DFT results

At the r2SCAN level, tetragonal intermetallic BaRhNiGa2 in I-4m2, #119 shows a 300 K lattice-scattering resistivity in the basal plane of 31.41 micro-ohm cm, a phonon resistivity ρ_ph parallel to c at room temperature of 21.44 micro-ohm cm, an electron-phonon coupling strength λ of 0.345 and a conduction-electron mean free path at room temperature of 7.307 nm.
According to PBEsol, CsCl-type LaMg has a unit cell dimension a of 3.905 Å, a density of 4.550 g/cm^3 and an average nearest-neighbor distance of 3.382 Å. As measured, it has a = 3.98 Å (B2).
According to r2SCAN, monoclinic GaInB3As5 in Cm, #8 has a CBM effective mass of 0.36 m0.
According to OFR2, tetragonal intermetallic Ta5Pd2 in I4/mmm, #139 has a volume per atom of 16.8 Å³/atom.
According to MACE-MPA-0 (machine-learned potential), Lu3Sb2S in P-3m1 has a shear modulus (VRH average) of 40.54 GPa, a polycrystalline Young's modulus (Hill) of 102.1 GPa, an elastic stiffness coefficient c11 of 115.5 GPa, an elastic stiffness coefficient c12 of 36.32 GPa, an elastic stiffness coefficient c13 of 55.02 GPa and an elastic stiffness coefficient c33 of 112.8 GPa.
At the r2SCAN+rVV10 level, monoclinic PdTeSe in P21/c, #14 (+0.8% uniaxial strain along [010]) shows a largest Se–ligand distance in the first coordination shell of 2.908 Å and a mean transverse normal strain of -0.448 %.
According to PET-OMat-S+D3(BJ) (machine-learned potential), rhombohedral magnesium cadmium mercury telluride (MgCd3HgTe5) in R3m, #160 has a K_0 of 38 GPa.
At the r2SCAN level, trigonal hafnium zirconium titanium nitride (HfZrTiN3) in P-3m1, #164 shows a unit cell dimension a of 3.161 Å, a length of lattice vector c of 15.38 Å, a density of 8.976 g/cm^3 and an average nearest-neighbor distance of 2.205 Å.
At the r2SCAN level, tetragonal sodium lanthanum vanadium oxide (NaLaVO4) in P4/nmm, #129 (-1.5% uniaxial strain along [001]) (remark: not the ground state) shows a maximum spin magnetic moment on a single atom of 0.766 μ_B, an E_strained − E_unstrained of 0.795 meV/atom and a uniaxial stress (+ tensile, − compressive) of -1.333 GPa.
At the r2SCAN level, TiPtGe in P-6m2 shows a volume per atom of 15.4 Å³/atom.
At the PBEsol level, KAg3ZrSe4 in P-43m shows a K_0 of 35 GPa.
At the LDA level, trigonal KCsAsH in P3m1, #156 (on the lattice of CsKPH) (remark: doubtful: it relaxed to a cell whose proportions differ from the given one's by over 8%; without LO-TO splitting) shows a highest-frequency Γ mode without LO–TO splitting of 1814 cm-1.
At the r2SCAN level, orthorhombic barium silver niobium sulfide (BaAg2NbS4) in I222, #23 (remark: without LO-TO splitting) shows a highest-frequency Γ mode without LO–TO splitting of 387 cm-1.
At the HSE06 level, tetragonal intermetallic LaTi2Al4 in I4/mmm, #139 shows a formation enthalpy of -0.41 eV atom⁻¹.
According to CHGNet 0.3.0 (machine-learned potential), orthorhombic molybdenum trisulphide (MoS3) in Imma, #74 (remark: without LO-TO splitting) has a highest-frequency Γ mode without LO–TO splitting of 484 cm-1.
According to r2SCAN, Li3CuAg2At6 in P31m has a density of 5.994 g/cm^3, an average nearest-neighbor distance of 2.806 Å, a unit cell dimension a of 8.111 Å, a length of lattice vector c of 7.586 Å and an average nearest-neighbor distance at the 4-coordinate Cu site of 2.711 Å.